Computed values

YGaN2 (R-3m) was studied in GGA-PBE (remark: without LO-TO splitting), where its highest-frequency Γ mode without LO–TO splitting equals 568 1/cm.
Within PET-OMat-S (machine-learned potential), ZnPbSeTe (No. 160) is found to have a formation enthalpy of -0.37 eV/atom.
GaCd2CuS4 (No. 121) (ε_biax = -1.2% in the (100) plane) was studied in PET-MAD-S 1.6 (machine-learned potential), where its E_strained − E_unstrained equals 1.346 meV per atom and its mean in-plane stress σ_∥ (positive = tensile) equals -0.815 GPa.
Sn2Ag3Au3 (No. 25) (+1.6% uniaxial deformation along [010]) was studied in GGA-PBEsol, where its computed VBM–CBM gap equals 0.00 eV.